First-principles data

Task: estimate the RPBE result for C-decorated Σ5 (210)[001] symmetric tilt GB in face-centred cubic Rh (1.24 solute atoms per nm²) (remark: the same calculation in r2SCAN missed its lab check).
Answer: strongest-binding-site segregation energy, relative to the most stable site in bulk Rh (negative if bound) -0.89 eV